Computed values

| crystal | symmetry | system | functional | peak thermoelectric power factor per relaxation time at 300 K [×10¹⁰ W/(m K² s)] | peak thermoelectric power factor per relaxation time at 600 K [×10¹⁰ W/(m K² s)] | peak thermoelectric power factor per relaxation time at 900 K [×10¹⁰ W/(m K² s)] |
|---|---|---|---|---|---|---|
| TaO2 | I41/a | electrons | HSE06+SOC | 16 | 34 | 41 |